Computed values

formula; symmetry; system; functional; result
CsCl-type AgCd; -; -; PET-OMAD-S (machine-learned potential); bulk modulus B0 90 GPa
ScIn2GaO6; R3; +2% biaxial strain in the (0001) plane; WC; calculated band gap Eg 1.86 eV